First-principles data

Within r²SCAN, La2Cu3Ge5 [Ibam] is found to have a formation energy of -0.51 eV/atom.